We ran LDA on C5Si4Ti (R3m) and found that its lowest optical phonon at the zone centre (negative if imaginary) is 93.21 cm⁻¹.